Computed values

| Crystal | System | Theory | Remark | log10 of the site-normalized backward rate constant in s⁻¹ at unit coverages, 300 °C |
|---|---|---|---|---|
| the reaction MoF6* + Si* → MoF5* + SiF* on Mo(321) | - | harmonic transition-state theory on rev-vdW-DF2 | this method missed its lab check on barriers; only an estimate, as no saddle converged; a reactant or product has no intact minimum | -12.3 |
| reaction Rh(Me-amd)(CO)2* + O* → Rh(CH3NC(CH3)NCH2)(CO)2* + OH* on Rh(111) | Me-amd: N,N'-dimethylacetamidinate | harmonic transition-state theory on r2SCAN+rVV10//rev-vdW-DF2 | the same calculation in rev-vdW-DF2 missed its lab check on barriers; a bond is so stretched that an adsorbate may be little more than its pieces; a ligand is bound by another atom than usual; the slab's lower magnetic state isn't used | 0.5 |
| H2O(a) → OH(a) + H(a) on Si-terminated t-MoSi2(112) predosed to a coverage of 12.1 O atoms/nm² | periodic surface cell of 1.24 square nanometres | harmonic transition-state theory on r2SCAN+rVV10//rev-vdW-DF2 | the same calculation in rev-vdW-DF2 missed its lab check on clean surfaces' barriers; the surface itself rearranges; the layer rearranges into a higher form than its reference, and a lower one may exist; the layer has a lower arrangement that the search missed; may include a further rebuilding of the surface | -3.1 |
| the reaction AlH3(N(CH3)3)* → AlH3* + N(CH3)3* on Ir(111) | - | harmonic transition-state theory on optB88-vdW//rev-vdW-DF2 | the same calculation in rev-vdW-DF2 missed its lab check on barriers; a bond is so stretched that an adsorbate may be little more than its pieces; it probably has a faster way to split; only an estimate, as no saddle converged | 1.2 |
| reaction Ni(CH2CHCH2)(Cp)* → Ni(cyclo[CCHCHCHCH])(CH2CHCH2)* + H* on Al/Ni-terminated NiAl(110) precovered with 12.8 Al per nm² | periodic surface cell of 0.94 square nanometres | harmonic transition-state theory on optB88-vdW//rev-vdW-DF2 | the same calculation in rev-vdW-DF2 missed its lab check on clean surfaces' barriers; the surface itself rearranges; an adsorbed state may be short-lived | -7.4 |
| decomposition of surface-bound Co(CO)2(NO) to surface-bound Co(CO)(NO) and CO on silicon-terminated CoSi2(111) | - | harmonic transition-state theory on r2SCAN+rVV10//rev-vdW-DF2 | the same calculation in rev-vdW-DF2 missed its lab check on barriers; no saddle, as the path falls straight to the products; a reactant or product has no intact minimum | 4.5 |
| the reaction Al(CH3CH(CH2)CH3)(acac)* → Al(CH3CH(CH2)CH3)* + acac* on Al/Co-terminated CoAl(110) | acac: acetylacetonate | harmonic transition-state theory on rev-vdW-DF2 | this method missed its lab check on barriers; the saddle has no imaginary mode on a rigid slab; DFT didn't follow the whole path | 10.5 |
| the reaction CHOH* → COH* + H* on Si-terminated NbSi2(10-12) | - | harmonic transition-state theory on RPBE//rev-vdW-DF2 | - | 7.0 |
| reaction Ni(EtCp)* → Ni(cyclo[C(CHCH3)CHCHCHCH])* + H* on Si-terminated NiSi2(111) | - | harmonic transition-state theory on optB88-vdW//rev-vdW-DF2 | the same calculation in rev-vdW-DF2 missed its lab check on barriers; a bond is so stretched that an adsorbate may be little more than its pieces | 4.9 |
| reaction SiH3OCH(CH2N(CH3)2)(CH3)* → dmap* + SiH3* on Ni/Si-terminated NiSi(010) (axes b < a < c) | dmap: 1-dimethylamino-2-propoxide | harmonic transition-state theory on r2SCAN+rVV10//rev-vdW-DF2 | the same calculation in rev-vdW-DF2 missed its lab check on barriers; a pose with a barely broken bond is lower; the saddle has no imaginary mode on a rigid slab; the barrier may be too low, as DFT didn't follow the whole path; it probably has a faster way to split | 4.0 |
| reaction of WBr* with H* forming W* and HBr* on W(110) | - | harmonic transition-state theory on optB88-vdW//rev-vdW-DF2 | the same calculation in rev-vdW-DF2 missed its lab check on barriers | 10.4 |
| splitting of SiF3N(CH3)2* into N(CH3)2* + SiF3* on the mixed cobalt/silicon-terminated CoSi(100) surface | - | harmonic transition-state theory on rev-vdW-DF2 | this method missed its lab check on barriers; a lower minimum than the products' lies just after the saddle; the saddle is mainly another motion than the bond's breaking | 1.4 |
| the reaction TiCpCl3* + AlH3* → TiCpCl2* + AlH3Cl* on Al-terminated γ-TiAl(110) | - | harmonic transition-state theory on r2SCAN+rVV10//rev-vdW-DF2 | the same calculation in rev-vdW-DF2 missed its lab check on barriers; a bond is so stretched that an adsorbate may be little more than its pieces; the energy of spin polarization is rev-vdW-DF2's; the path may rise further; only an estimate, as no saddle converged; the slab's lower magnetic state isn't used; further bonds break past the saddle | -3.4 |
| splitting of Ti(NH3)F4* into TiF4* + NH3* on the mixed nitrogen/titanium-terminated TiN(100) surface | - | harmonic transition-state theory on optB88-vdW//rev-vdW-DF2 | the same calculation in rev-vdW-DF2 missed its lab check on barriers; a lower minimum than the products' lies just after the saddle | 4.8 |
| W(CH2)(CH3)(ads) → W(CH3)(ads) + CH2(ads) on Si-terminated t-WSi2(112) | - | harmonic transition-state theory on RPBE//rev-vdW-DF2 | the surface itself rearranges | 4.3 |
| RuO(C6H6)(ads) → RuO(ads) + C6H6(ads) on Ru(10-15) | - | harmonic transition-state theory on rev-vdW-DF2 | this method missed its lab check on barriers | 7.0 |